formula & space group & case & theory & remark & result \\
\hline
cobalt disilicide & - & A step (close-packed, with a square microfacet) on the (111) surface, fluorite-type, no reconstruction, one-trilayer-high step from the (113) vicinal surface, 5.4 Å wide terraces with full Si-Co-Si termination, edge termination ranked third in stability by PBEsol at the midpoint of the chemical potential range, minimum coordination number 4 (on Co), Si-deficient by 1 atom per period with respect to the crystal and its terraces & PBEsol & the same calculation in r2SCAN+rVV10 missed its lab check & step formation energy per period (chemical potentials midway between the pure elements' limits) 1561 meV; step formation energy per length (chemical potentials midway between the pure elements' limits) 415.6 meV/Å; step formation energy per period (Co-rich, at pure Co's chemical potential) 1124 meV; step formation energy per period (Si-rich, at pure Si's chemical potential) 1999 meV \\
Cu & Fm-3m & B step (close-packed, with a triangular microfacet) on the (111) surface, unreconstructed, one layer high, from the vicinal (221) surface with terraces 7.3 Å wide & r²SCAN+rVV10 on rescaled PBEsol geometries & this method missed its lab check & step formation energy per period 313 meV; step formation energy per length 124.1 meV/Å \\
Ru & P63/mmc & step along [0001] on the (10-10) surface, unreconstructed, terrace ending in a close pair of planes, one layer high, from the vicinal (4-1-30) surface with terraces 9.4 Å wide, second lowest-energy edge termination in PBEsol, whose least coordinated atom is Ru with 5 neighbours & LDA on rescaled PBEsol geometries & the same calculation in r2SCAN+rVV10 missed its lab check & step formation energy per period 1206 meV; step formation energy per length 285.7 meV/Å \\
Co & P63/mmc & open step along [1-100] on the (0001) surface, unreconstructed, one layer high, from the vicinal (1 1 -2 10) surface with terraces 6.1 Å wide, mean of two alternating steps & LDA on rescaled PBEsol geometries & the same calculation in r2SCAN+rVV10 missed its lab check & step formation energy per period 970 meV; step formation energy per length 230.4 meV/Å \\